Calculated properties

A Ba substitutional on Mg in MgZnO₂ in Pmc2₁, orthorhombic (alloy with an ordered atomic arrangement) was studied in r²SCAN with HSE06 band edges + a polaron self-interaction correction, where its zero-phonon line for electron capture in charge state +1 equals 3.30 eV, its Franck-Condon shift d_FC for capture of an electron by a center of charge +1 equals 0.59 eV, its average phonon energy for electron capture in charge state +1 equals 54 meV, its Huang–Rhys factor (lower bound) for electron capture in the +1 charge state equals 10.9, its classical nonradiative multiphonon (NMP) barrier for electron capture in charge state +1 equals 3.10 eV and its emission FWHM at 300 K for electron capture in charge state +1 equals 0.48 eV.

Within HSE, a Pt substitutional on Ta in LiNbO3-type LiTaO₃ (remark: a charge may not be stable) is found to have a zero-phonon line for electron capture in charge state 0 of 3.91 eV, a Franck-Condon shift d_FC for capture of an electron by a center of charge 0 of 0.88 eV, an average phonon energy for electron capture in charge state 0 of 88 meV, a Huang–Rhys factor (lower bound) for electron capture in the 0 charge state of 10.1, a classical nonradiative multiphonon (NMP) barrier for electron capture in charge state 0 of 2.59 eV and a PL peak position for radiative electron capture by the 0 charge state of 3.03 eV.